wurtzite MgTe (P63mc), wavelength: 193 by DFT-HSE06 => index of refraction at λ = 193 nm (HSE06) 2.27, birefringence at 193 nm from the HSE06 band structure 0.266